Au1 C58 Cs7 (space group P2/m, monoclinic), wavelength: 633, thickness: 10 / r2SCAN / contrast of the reflectance between polarisations at 633 nm 52 points / redness a* less yellowness b* 37
RuOsAl2 (space group Fm-3m), wavelength: 633, thickness: 10 / PBEsol / contrast of the reflectance between polarisations at 633 nm 0 points / mean absorption of a small sphere in water from 400 to 700 nm 26.3 μm² per μm³ / mean absorption of a small sphere in water from 700 to 1350 nm 1.9 μm² per μm³ / mean ε2 of the transitions between bands from 800 to 2500 nm 2.3
ScHfN2 (space group I41/amd), wavelength: 633, thickness: 10 / PBEsol / contrast of the reflectance between polarisations at 633 nm 5 points